Computed values

Calculations on the reaction Ru(chd)(CO)3 → Ru(chd)(CO)2* + CO (Ru(chd)(CO)3 = tricarbonyl(1,3-cyclohexadiene)ruthenium) on amorphous Si3N4 with 4.3 NH2 and 4.3 NH per nm² (1.16 nm² cell) with r²SCAN+rVV10 (remark: its edge-sharing tetrahedra may be unusually reactive; one patch of a glass that a learned potential made; the slab has a lower form) yield an interatomic distance across the newly formed Ru–N bond in the relaxed product of 2.31 Å.
Calculations on Mg2Ir5SiB2 [P4/mbm] (r2SCAN structure) with HSE06 yield a G/A (ballistic) across (001) of 0.373 ×10¹⁵ S/m², a G/A (ballistic) across (100) of 0.215 ×10¹⁵ S/m², a G/A (ballistic) across (110) of 0.209 ×10¹⁵ S/m², a G/A (ballistic) across (101) of 0.364 ×10¹⁵ S/m² and a G/A (ballistic) across (111) of 0.356 ×10¹⁵ S/m².